Simulation summary

Na2SrSiO4 (I-42m)
functional: MACE-MPA-0 (machine-learned potential)
minimum optical phonon frequency ω_min at the Γ point (imaginary modes negative): 22.98 cm^-1

AlGaInN4Y (Pm, no. 6)
functional: HSE
calculated Eg: 2.28 eV

Al4As4GaP (Imm2, no. 44)
functional: r²SCAN
static εr: 10.6

rock-salt strontium oxide (Fm-3m, no. 225)
functional: DD-r2SCANH
calculated Eg: 6.09 eV
lab value: band gap = 6.0 eV

AgLiP2 (C2/m, no. 12)
functional: r2SCAN-L
formation energy from the elements: -0.24 eV per atom

BeMg3SeTe3 (P3m1, no. 156)
functional: GGA-PBEsol
elastic stiffness c13: 28.79 GPa
elastic stiffness c33: 82.15 GPa
elastic stiffness c44: 11.66 GPa
νH: 0.342
longitudinal sound speed in the polycrystalline material: 3.971 km/s
transverse wave speed cT in a polycrystalline solid: 1.947 km/s

AuIn2Pt (P-3m1, no. 164)
functional: r²SCAN
ρ: 12.08 g/cc
average distance from each atom to its closest neighbor: 2.744 angstrom
unit-cell edge length a: 4.250 angstrom
unit-cell parameter c: 5.466 angstrom
⟨d⟩ from the Pt site to its 8 NNs: 2.750 angstrom

dinickel boride (I4/mcm, no. 140), under uniaxial strain of -1.2% in the [001] direction
functional: r²SCAN
minimum optical phonon frequency ω_min at the Γ point (imaginary modes negative): 163.5 cm^-1

FeGa2O4 (P-3m1)
functional: r2SCAN+rVV10
remark: without LO-TO splitting
highest-frequency Γ mode without LO–TO splitting: 706 cm^-1

AlGeIn3O8 (Cm, no. 8)
functional: r2SCAN+rVV10
orientationally averaged effective hole mass (harmonic average): 1.790 mₑ

CsLi2RbTe2 (P4mm, no. 99)
functional: GGA-PBEsol
bulk modulus B0: 18 GPa

Mg2Pd3Si (R-3m, no. 166)
functional: GGA-PBEsol
remark: without LO-TO splitting
highest-frequency Γ mode without LO–TO splitting: 384 cm^-1

BaCaInZn (F-43m, no. 216)
functional: SCAN+rVV10
density of electronic states g(E) within roughly 0.2 eV on either side of the Fermi level: 0.691 states/eV per atom
average Fermi velocity: 4.867 10⁵ m/s

CsRbAu2F8 (Imm2)
functional: HISS+SOC
mean atomic volume: 18.9 Å^3/atom

stannite Cu2ZnGeS4 (I-42m), -1% biaxial strain in the (001) plane
functional: HSE
minimum optical phonon frequency ω_min at the Γ point (imaginary modes negative): 81.94 cm^-1

CdPSeTe2 (C2/m, no. 12)
functional: r2SCAN+D4
mean atomic volume: 29.4 Å^3/atom

Na2O6SnTe (R3, no. 146), under uniaxial strain of +2% in the [0001] direction
functional: r2SCAN+D3(BJ)-ATM
strain energy: 1.413 meV per atom
uniaxial normal stress (compression negative): 1.744 GPa

Ge4PbS2SnTe4 (Cm, no. 8)
functional: r²SCAN
longitudinal sound speed in the polycrystalline material: 3.136 km/s
transverse wave speed cT in a polycrystalline solid: 1.848 km/s
Debye characteristic temperature from elastic data: 201.4 K

HfSe2Te2Zr (P3m1, no. 156)
functional: r2SCAN+rVV10
unit-cell edge length a: 3.877 angstrom
unit-cell parameter c: 13.01 angstrom
ρ: 6.697 g/cc
average distance from each atom to its closest neighbor: 2.751 angstrom

AlB2-type zirconium diboride (P6/mmm, no. 191), +1% equibiaxial strain in (10-10)
functional: vdW-DF-cx
density of electronic states g(E) within roughly 0.2 eV on either side of the Fermi level: 0.103 states/eV per atom
strain energy: 3.659 meV per atom
average in-plane stress (σxx + σyy)/2 (tensile > 0): 5.821 GPa

Hg3MgS2Te2 (R3m, no. 160)
functional: r²SCAN
unit-cell edge length a: 4.401 angstrom
unit-cell parameter c: 43.14 angstrom
ρ: 6.508 g/cc
average distance from each atom to its closest neighbor: 2.644 angstrom
shortest S nearest-neighbour distance: 2.541 angstrom
longest S–X distance (X = first-shell neighbor): 2.644 angstrom

MgSc2Pd3 (P4/mmm), at 10 GPa
functional: r²SCAN
mean atomic volume: 16.0 Å^3/atom

Al4AsP2Sb (I-4, no. 82)
functional: GGA-PBEsol
formation energy from the elements: -0.40 eV per atom

AuBiCa2 (Fm-3m, no. 225), under biaxial strain of -2.25% in the (001) plane, other dimensions fixed
functional: revTPSS
calculated Eg: 0.00 eV

LiNbO3-type ZnSnO3 (R3c), +3% biaxial strain in the (11-20) plane
functional: r²SCAN
strain energy: 18.27 meV per atom
average in-plane stress (σxx + σyy)/2 (tensile > 0): 8.328 GPa

Al2InNiTi3Zn2 (Amm2, no. 38)
functional: SevenNet-l3i5 (machine-learned potential)
mean atomic volume: 15.8 Å^3/atom

HfN3TiW (I4mm, no. 107)
functional: GGA-PBEsol
mean atomic volume: 10.4 Å^3/atom

Li2Rb2SeTe (Imma, no. 74), under uniaxial strain of +2% in the [001] direction
functional: DFT-LDA
strain energy: 0.762 meV per atom
uniaxial normal stress (compression negative): 0.517 GPa

AlCaHfIr (F-43m, no. 216)
functional: r²SCAN
formation energy from the elements: -0.52 eV per atom

ordered Ga0.5Al0.5N (R-3m, no. 166), at a pressure of 1.5 GPa
functional: GGA-PBEsol
minimum optical phonon frequency ω_min at the Γ point (imaginary modes negative): 198.9 cm^-1

CaCd2Pt4Y3 (C2, no. 5)
functional: GGA-PBEsol
mean atomic volume: 21.3 Å^3/atom

Bi4Se7Sn (P-3m1, no. 164), same cell size and shape as SnBi4S7
functional: HLE17
calculated Eg: 0.62 eV